First-principles data

At the RPBE level, Cl substituting for Ni at the Σ3 (111)[1-10] symmetric tilt grain boundary in CsCl-type NiAl (one solute atom per 0.57 nm²) (remark: not checked against measurements) shows an energy change on moving the solute from a substitutional site in bulk NiAl to the most stable segregation site of -1.40 eV.